Computed values

When a surface Ti atom (bonded to H and 9 Ti; 0.1 Å below the adsorbate-free surface's top heavy atom) beside reacted hexafluoroacetylacetone (enol) (split into C5HF4O2 (on Ti), 2 × F (on Ti) and H (on Ti)) on pristine titanium (0001) substrate (areal coverage of 0.84 per square nanometer) is calculated with r2SCAN on r2SCAN+rVV10 geometries (remark: other products may be lower), the Q_Bader of Ti (ground state) is 0.17 e and the net Bader charge of the core-ionized titanium atom, core-hole charge included is -0.53 e.

When a Ti atom (in C9H21O3Ti; bonded to 3 O, and to O of the surface) of the adsorbed product of the step O-H* + Ti(OiPr)4 → O-Ti(OiPr)3* + iPrOH on hydroxylated wurtzite ZnO(10-10) (OH_t 3.0 nm⁻², OH_br 3.0 nm⁻², H2O 3.0 nm⁻²) (areal coverage of 0.75 per square nanometer) is calculated with r2SCAN on r2SCAN+rVV10 geometries (remark: the product may have lower forms), the Q_Bader of Ti (ground state) is 2.19 e.